DFT results

| formula | symmetry | system | functional | lowest ω_opt(Γ) (< 0 if imaginary) [1/cm] |
|---|---|---|---|---|
| Ti6Nb4CoPd | I4/mmm | +0.5% biaxial strain in the (110) plane | r2SCAN meta-GGA | -46.61 |